DFT results

Crystal, Symmetry, Theory, Magnetic moment [μB/atom]
rhombohedral InS6Sc3, "R3, rhombohedral", r²SCAN, 0.0
trigonal MgSb4Te7, "P-3m1, trigonal", r2SCAN+rVV10, 0.0